Task: estimate the HSE06 result for the (100) surface of CaMgZn2Al (I-4m2) (6.3 Å film).
Answer: work function 3.32 eV

Q: What does HSE06 give for CaAg2Al2 (P4/nmm)?
A: The density of states within about 0.4 eV of the Fermi level is 0.421 states/eV per atom.

Task: estimate the r2SCAN result for a Si atom occupying a B lattice site in SrB2F8 (C2/m) (1/8 substitution).
Answer: substitution energy 2.20 eV

Q: What does PBEsol give for Sc substituting for Nb in rhombohedral KNbO3 (R3m) (1 in 7)?
A: The substitution energy is 2.65 eV.